Crystal & Method & Remark & Result \\
\hline
amorphous SiO$_{2}$/In$_{2}$O$_{3}$-doped ZnO (14.9 mol% SiO$_{2}$ and 6.4 mol% In$_{2}$O$_{3}$) & r2SCAN+rVV10 & a learned potential made the glass & volumetric mass density 5.234 g/cm³; Young's modulus E 96.5 GPa; average coordination number of the cations 4.31; bond length averaged over all bonds 1.964 Å; formation energy E$_{f}$ -1.85 eV/atom \\
a-SiO$_{2}$-Al$_{2}$O$_{3}$-Y$_{2}$O$_{3}$ (26.7 mol% Al$_{2}$O$_{3}$ and 5.3 mol% Y$_{2}$O$_{3}$, balance SiO$_{2}$) & HSE06 & a learned potential made the glass & calculated electronic band gap taking tail states into account 5.83 eV \\
a-Ge$_{14}$S$_{50}$Si$_{36}$ & r2SCAN with HSE06's shift & a learned potential made the glass; this method failed a lab check: Tauc gap, between like materials & calculated Tauc gap 1.82 eV \\
a-HfO$_{2}$-Nb$_{2}$O$_{5}$-TiO$_{2}$-La$_{2}$O$_{3}$ (30.1 mol% TiO$_{2}$, 17.6 mol% Nb$_{2}$O$_{5}$ and 13.1 mol% La$_{2}$O$_{3}$, balance HfO$_{2}$) & r2SCAN+rVV10 & a learned potential made the glass & volumetric mass density 6.156 g/cm³; Young's modulus E 89.5 GPa; average coordination number of the cations 6.27; bond length averaged over all bonds 2.137 Å; formation energy E$_{f}$ -3.41 eV/atom \\
a-Al$_{2}$O$_{3}$-Y$_{2}$O$_{3}$-SiO$_{2}$-B$_{2}$O$_{3}$ (29.8 mol% Al$_{2}$O$_{3}$, 20.2 mol% Y$_{2}$O$_{3}$ and 11.3 mol% B$_{2}$O$_{3}$, balance SiO$_{2}$) & r²SCAN & a learned potential made the glass & ε$_{s}$ 9.10 \\
a-Ge$_{35}$S$_{65}$ & HSE06 & a learned potential made the glass & calculated bandgap without tail states 2.90 eV \\
a-SiO$_{2}$-La$_{2}$O$_{3}$-ZrO$_{2}$-TiO$_{2}$ (18.4 mol% ZrO$_{2}$, 14.9 mol% La$_{2}$O$_{3}$ and 9.2 mol% TiO$_{2}$, balance SiO$_{2}$) & r2SCAN+rVV10 & a learned potential made the glass & volumetric mass density 4.100 g/cm³; Young's modulus E 81.6 GPa; average coordination number of the cations 5.21; bond length averaged over all bonds 2.052 Å; formation energy E$_{f}$ -3.33 eV/atom \\
a-Ga$_{8}$Ge$_{29}$Si$_{21}$Te$_{42}$ & r2SCAN with HSE06's shift & a learned potential made the glass; this method failed a lab check: Tauc gap, between like materials & calculated Tauc gap 0.775 eV \\
a-SiO$_{2}$-Al$_{2}$O$_{3}$ (28.2 mol% Al$_{2}$O$_{3}$, balance SiO$_{2}$) & r²SCAN & a learned potential made the glass & ε$_{s}$ 5.10 \\
a-Si$_{0.94}$Sr$_{0.06}$O$_{x}$N$_{y}$ (N/(N+O) = 0.7) & r2SCAN+rVV10 & a learned potential made the glass & volumetric mass density 2.959 g/cm³; Young's modulus E 177 GPa; average coordination number of the cations 4.21; bond length averaged over all bonds 1.826 Å; formation energy E$_{f}$ -1.59 eV/atom \\
amorphous Ge43Si8Te25Se24 & r2SCAN with HSE06's shift & a learned potential made the glass; this method failed a lab check: Tauc gap, between like materials & calculated Tauc gap 0.594 eV \\
a-Si$_{0.79}$Al$_{0.13}$B$_{0.08}$O$_{1.895}$ & r²SCAN & a learned potential made the glass & ε$_{s}$ 3.98 \\
a-SiO$_{2}$-La$_{2}$O$_{3}$-TiO$_{2}$-ZrO$_{2}$ (16.8 mol% TiO$_{2}$, 11.7 mol% La$_{2}$O$_{3}$ and 5.6 mol% ZrO$_{2}$, balance SiO$_{2}$) & r2SCAN+rVV10 & a learned potential made the glass & volumetric mass density 3.709 g/cm³; Young's modulus E 72.4 GPa; average coordination number of the cations 4.96; bond length averaged over all bonds 1.974 Å; formation energy E$_{f}$ -3.22 eV/atom \\
amorphous Ge15Te50Se35 & r2SCAN with HSE06's shift & a learned potential made the glass; this method failed a lab check: Tauc gap, between like materials & calculated Tauc gap 1.00 eV \\
a-As$_{18}$Ge$_{24}$S$_{58}$ & a learned potential & - & volumetric mass density 2.927 g/cm³; number density of atoms 35.60 atoms/nm³; mean coordination number 2.66 \\
a-Al$_{2}$O$_{3}$-MgO-Ta$_{2}$O$_{5}$-SiO$_{2}$ (24.8 mol% Al$_{2}$O$_{3}$, 17 mol% Ta$_{2}$O$_{5}$ and 17 mol% SiO$_{2}$, balance MgO) & a learned potential & - & volumetric mass density 4.441 g/cm³; number density of atoms 79.08 atoms/nm³; average coordination number of the cations 4.802 \\
a-Si$_{0.8}$La$_{0.2}$O$_{x}$N$_{y}$ (N/(N+O) = 0.16) & HSE06 & a learned potential made the glass & calculated electronic band gap taking tail states into account 5.01 eV \\
a-SiO$_{2}$-K$_{2}$O-ZnO (23.5 mol% ZnO and 17.6 mol% K$_{2}$O, balance SiO$_{2}$) & r2SCAN with HSE06's shift & a learned potential made the glass & calculated Tauc gap 4.42 eV; refractive index n at λ = 633 nm 1.526 \\
a-SiO$_{2}$-Na$_{2}$O-B$_{2}$O$_{3}$ (15.8 mol% Na$_{2}$O and 10.8 mol% B$_{2}$O$_{3}$, balance SiO$_{2}$) & r2SCAN+rVV10 & a learned potential made the glass & volumetric mass density 2.252 g/cm³; average coordination number of the cations 4.11; bond length averaged over all bonds 1.839 Å; formation energy E$_{f}$ -2.78 eV/atom \\
a-Si$_{0.61}$Al$_{0.39}$O$_{x}$N$_{y}$ (N/(N+O) = 0.3) & r²SCAN & a learned potential made the glass & ε$_{s}$ 6.65 \\
a-Ta$_{0.44}$Si$_{0.36}$La$_{0.2}$O$_{x}$N$_{y}$ (N/(N+O) = 0.4) & a learned potential & - & volumetric mass density 6.124 g/cm³; number density of atoms 70.67 atoms/nm³; average coordination number of the cations 5.271 \\
amorphous Si63Y37 oxide & r²SCAN & a learned potential made the glass & ε$_{s}$ 8.43 \\
a-N$_{40}$O$_{7}$Si$_{53}$ (ρ = 2.881 g/cm³) & r2SCAN+rVV10 & a learned potential made the glass & Young's modulus E 204 GPa; mean coordination number 3.47; bond length averaged over all bonds 1.873 Å; formation energy E$_{f}$ -0.951 eV/atom; P 1.3 GPa \\
a-Ge$_{15}$Sb$_{23}$Se$_{62}$ & r2SCAN with HSE06's shift & a learned potential made the glass & refractive index n at λ = 1550 nm 2.845 \\